First-principles data

[one-shot HSE06 on r2SCAN+rVV10 orbitals and geometries] free-standing (001)-cut slab of Pbca TiO2 (brookite) containing 6 layers of metal atoms, indices for (a, b, c) = (9.2, 5.4, 5.1) Å, 2 HCl(ads) per 50 Å² on each side (remark: not checked against measurements): surface energy per unit area (mean of both faces, relative to the crystal and free HCl at 0 K) = 0.33 J/m², adsorption energy per HCl relative to the bare film (negative if favorable) = -0.962 eV
[r2SCAN on r2SCAN+rVV10 geometries] a free-standing (111) film of 2 cation layers cut from cubic (Fm-3m) ZrO2, bare, held to its symmetry (remark: not checked against measurements; keeps its phase only while its symmetry is held): surface energy per unit area (mean of both faces) = 1.01 J/m², ΔE vs. bulk monoclinic (P21/c) = 869.4 meV per cation, magnitude of the vacuum-level step across the film = 0.00 eV
[one-shot HSE06 on r2SCAN+rVV10 orbitals and geometries] freestanding Hf0.5Zr0.5O2 membrane with (111) faces and 8 cation layers, derived from the polar oIII polymorph (Pca2_1), polar axis along c, alternating Hf and Zr planes, 1 OH⁻ adsorbed on the positive surface and 1 H⁺ on the negative surface per 45 Å² cell (remark: not checked against measurements): surface energy per unit area (mean of both faces, relative to the crystal and free H2O at 0 K) = 0.95 J/m², total energy referenced to the bulk monoclinic (P21/c) crystal and isolated H2O molecules at T = 0 K = 234.5 meV per cation, bulk energy of the parent phase with respect to monoclinic P21/c bulk = 66.1 meV per cation, ΔE per surface charge pair added by H2O uptake, vs. the bare slab (negative if favorable) = -2.397 eV
[r2SCAN on r2SCAN+rVV10 geometries] slab model of the monoclinic HfO2 (011) surface (P21/c, free-standing, 8 cation layers), 1×2 surface cell, no adsorbates (remark: not checked against measurements): surface energy per unit area (mean of both faces) = 1.75 J/m², ΔE vs. bulk monoclinic (P21/c) = 509.4 meV per cation, magnitude of the vacuum-level step across the film = 0.00 eV
[PBEsol on r2SCAN+rVV10 geometries] (0001)-cut slab of B4 (wurtzite, P63mc) AlN with 2 cationic layers and vacuum on both sides, 2×2 lateral supercell (A = 33 Å²), F⁻ anions added on the positive polar face and H⁺ cations on the negative one, 3 per face (remark: not checked against measurements): surface energy per unit area (mean of both faces, relative to the crystal and free HF at 0 K) = -0.07 J/m², energy with respect to bulk wurtzite (P63mc) and gas-phase HF at 0 K = -36.2 meV per cation
[RPBE//rev-vdW-DF2] TiSi2 [Fddd], (011) surface, outer planes as cut: Ti2/Si2/Si2/Ti2 at depths of 0.0/1.0/2.0/3.0 Å, axes: 4.8 × 8.3 × 8.5 Å (remark: not checked against measurements): surface energy per unit area (at mid-range chemical potentials) = 2.50 J/m²
[one-shot HSE06 on r2SCAN+rVV10 orbitals and geometries] a free-standing (01-12) film of 7 cation layers cut from α (corundum, R-3c) Al2O3, indexed on a 4.8 × 4.8 × 13.0 Å cell, bare (remark: not checked against measurements): surface energy per unit area (mean of both faces) = 2.17 J/m², energy relative to the bulk α (corundum, R-3c) phase = 470.3 meV per cation